Calculated properties

formula & symmetry & method & calculated min. direct gap (G0W0, incl. SOC) [eV] & calculated ΔEg (direct minus fundamental, SOC-corrected G0W0) [eV] \\
\hline
Be13C5N2 & C2 & G0W0 from r2SCAN & 2.75 & 0.06 \\